First-principles data

Compound, Case, Theory, Remark, Reacting Mo-O distance at the transition state [Å], Reacting Cl-Al distance at the transition state [Å], Reacting Mo-Cl distance at the transition state [Å]
a-Al2O3 with an OH site density of 7.2 sites/nm², "reaction MoCl5 → MoCl4* + Cl* at a full inhibitor layer of benzenethiol (bound by PhSH + OH* → C6H5S* + H2O; 2.7 per nm²), less one molecule per cell,, simulation cell cross-section 1.11 nm²", r²SCAN+rVV10, one patch of a glass that a learned potential made; the slab has a lower form, 3.34, 2.34, 2.59